When Pb₂HgSnTeSe₃ (Pm, monoclinic) (at 6 gigapascals) is calculated with mBEEF, the density of electronic states g(E) within roughly 0.2 eV on either side of the Fermi level is 0.182 states/eV per atom. We ran rMS-RPBEl on Ag5Si (Amm2) and found that its density of electronic states g(E) within roughly 0.2 eV on either side of the Fermi level is 0.308 states/eV per atom. We ran MS-PBEl on BiRuF6 (R-3) and found that its density of electronic states g(E) within roughly 0.2 eV on either side of the Fermi level is 0.905 states/eV per atom, its spin polarisation in the vicinity of the Fermi level is -100 % and its maximum local spin moment is 0.827 Bohr magnetons. We ran DFT (r2SCAN) on NbGeO4 (Cmmm) and found that its density of electronic states g(E) within roughly 0.2 eV on either side of the Fermi level is 0.236 states/eV per atom. When TiCrAs2 (Pmc21) is calculated with DFT (r2SCAN) (remark: doubtful), the density of electronic states g(E) within roughly 0.2 eV on either side of the Fermi level is 0.482 states/eV per atom, the spin polarisation in the vicinity of the Fermi level is 21.43 % and the maximum local spin moment is 3.290 Bohr magnetons. We ran optB88-vdW on TiPdAl (P6₃/mmc, hexagonal) and found that its density of electronic states g(E) within roughly 0.2 eV on either side of the Fermi level is 0.728 states/eV per atom. We ran mTASK on Cd₃NbAu₄ (P4/mmm, tetragonal) (lattice parameters set to Mg₃NbAu₄ values) and found that its density of electronic states g(E) within roughly 0.2 eV on either side of the Fermi level is 0.339 states/eV per atom. We ran mBEEF on Bi₃Se₄ (R3̄m, rhombohedral) ((0001) biaxial strain, ε = -1%) and found that its density of electronic states g(E) within roughly 0.2 eV on either side of the Fermi level is 0.411 states/eV per atom. We ran DFT (r2SCAN) on Ru₆PtNi₂ (P3̄m1, trigonal) and found that its density of electronic states g(E) within roughly 0.2 eV on either side of the Fermi level is 1.227 states/eV per atom. We ran DFT-PBEsol on LuNi₅ (P6/mmm, hexagonal) and found that its density of electronic states g(E) within roughly 0.2 eV on either side of the Fermi level is 1.075 states/eV per atom, its spin polarisation in the vicinity of the Fermi level is -19.55 % and its maximum local spin moment is 0.342 Bohr magnetons. We ran revTPSS on Sc₃S (Cmcm, orthorhombic) (uniaxial strain ε = +3% along [010]) and found that its density of electronic states g(E) within roughly 0.2 eV on either side of the Fermi level is 0.936 states/eV per atom. When ScCu₂Si₂ (I4/mmm, tetragonal) (at 16 gigapascals) is calculated with PBEsol+SOC, the density of electronic states g(E) within roughly 0.2 eV on either side of the Fermi level is 0.224 states/eV per atom. When FeNi₆Ge (P4/mmm, tetragonal) (uniaxial strain ε = +0.8% along [001]) is calculated with DFT (LDA), the density of electronic states g(E) within roughly 0.2 eV on either side of the Fermi level is 0.780 states/eV per atom, the spin polarisation in the vicinity of the Fermi level is -34.90 % and the maximum local spin moment is 2.766 Bohr magnetons. We ran r²SCAN+rVV10 on CrB-type vanadium monoboride (uniaxial strain ∥ [010]: -4.5%, transverse dimensions constant) and found that its density of electronic states g(E) within roughly 0.2 eV on either side of the Fermi level is 0.266 states/eV per atom and its average electron speed at the Fermi level is 3.922 10⁵ m/s. When Ca₂Ni₃As (R3̄m, rhombohedral) is calculated with DFT-PBEsol, the density of electronic states g(E) within roughly 0.2 eV on either side of the Fermi level is 0.551 states/eV per atom. When VIr₄Co₃ (I4/mmm, tetragonal) is calculated with v2-sregTM (remark: doubtful), the density of electronic states g(E) within roughly 0.2 eV on either side of the Fermi level is 0.990 states/eV per atom, the spin polarisation in the vicinity of the Fermi level is -7.09 % and the maximum local spin moment is 1.676 Bohr magnetons. We ran DFT-PBEsol on HfZr₄N₄ (I4/m, tetragonal) and found that its density of electronic states g(E) within roughly 0.2 eV on either side of the Fermi level is 0.443 states/eV per atom. We ran r²SCAN+rVV10 on TiVS₃Se (Pm, monoclinic) and found that its density of electronic states g(E) within roughly 0.2 eV on either side of the Fermi level is 0.327 states/eV per atom, its spin polarisation in the vicinity of the Fermi level is 76.11 %, its Voigt–Reuss–Hill shear modulus is 26.89 GPa, its isotropic Young's modulus in the Voigt–Reuss–Hill (VRH) scheme is 65.79 GPa, its maximum local spin moment is 1.189 Bohr magnetons and its νH is 0.223. When HfZr₂N (Immm, orthorhombic) is calculated with DFT (LDA), the density of electronic states g(E) within roughly 0.2 eV on either side of the Fermi level is 0.591 states/eV per atom and the average electron speed at the Fermi level is 3.634 10⁵ m/s. When Sr₂CoCuP₂ (P6̄m2, hexagonal) is calculated with DFT-PBEsol, the density of electronic states g(E) within roughly 0.2 eV on either side of the Fermi level is 0.647 states/eV per atom. We ran hybrid DFT (HSE06) on ordered Ge₀.₃₇₅Sn₀.₆₂₅ (Fmm2, orthorhombic) and found that its density of electronic states g(E) within roughly 0.2 eV on either side of the Fermi level is 0.025 states/eV per atom. When PtTe (R3̄m, rhombohedral) is calculated with rev-vdW-DF2, the density of electronic states g(E) within roughly 0.2 eV on either side of the Fermi level is 0.482 states/eV per atom and the average electron speed at the Fermi level is 7.889 10⁵ m/s. We ran DFT-PBEsol on Sn3ZnTe4 (R-3m) and found that its density of electronic states g(E) within roughly 0.2 eV on either side of the Fermi level is 0.182 states/eV per atom. When MgY₂ (I4/mmm, tetragonal) (biaxially strained by +2.25% in the (100) plane, cell otherwise fixed) is calculated with DFT-PBEsol, the density of electronic states g(E) within roughly 0.2 eV on either side of the Fermi level is 1.566 states/eV per atom, the average electron speed at the Fermi level is 1.897 10⁵ m/s, the energy relative to the unstrained structure is 8.515 meV/atom and the direction-averaged in-plane stress σip (positive for tension) is 1.953 GPa. When Cr₃FeS₄ (I4̄2m, tetragonal) (lattice parameters set to Cu₃FeS₄ values) is calculated with hybrid DFT (HSE06), the density of electronic states g(E) within roughly 0.2 eV on either side of the Fermi level is 0.364 states/eV per atom, the spin polarisation in the vicinity of the Fermi level is 99.92 % and the maximum local spin moment is 3.369 Bohr magnetons. We ran DFT (LDA) on NiVGe (I4/mmm, tetragonal) (lattice parameters set to TiVGe values) and found that its density of electronic states g(E) within roughly 0.2 eV on either side of the Fermi level is 0.958 states/eV per atom. We ran DFT (r2SCAN) on ZnAl2C (R-3m) and found that its density of electronic states g(E) within roughly 0.2 eV on either side of the Fermi level is 0.212 states/eV per atom and its average electron speed at the Fermi level is 5.941 10⁵ m/s. We ran HLE17 on K2PtCl6-type Rb₂MoBr₆ and found that its density of electronic states g(E) within roughly 0.2 eV on either side of the Fermi level is 0.665 states/eV per atom, its spin polarisation in the vicinity of the Fermi level is 100 % and its maximum local spin moment is 2.026 Bohr magnetons. When Y₂Ni₄AlGe₃ (P4̄m2, tetragonal) (uniaxial strain ε = +3% along [100]) is calculated with optPBE-vdW, the density of electronic states g(E) within roughly 0.2 eV on either side of the Fermi level is 0.605 states/eV per atom. We ran DFT (r2SCAN) on AgZrNO (P4/mmm) and found that its density of electronic states g(E) within roughly 0.2 eV on either side of the Fermi level is 0.227 states/eV per atom and its average electron speed at the Fermi level is 6.100 10⁵ m/s. We ran SCAN on Ir7Cd (Fm-3m) (remark: doubtful) and found that its density of electronic states g(E) within roughly 0.2 eV on either side of the Fermi level is 0.764 states/eV per atom. When WCo₃Si₅ (I4̄m2, tetragonal) ((001) biaxial strain, ε = +0.8%) is calculated with r²SCAN+rVV10, the density of electronic states g(E) within roughly 0.2 eV on either side of the Fermi level is 0.263 states/eV per atom, the energy relative to the unstrained structure is 1.526 meV/atom and the direction-averaged in-plane stress σip (positive for tension) is 2.529 GPa.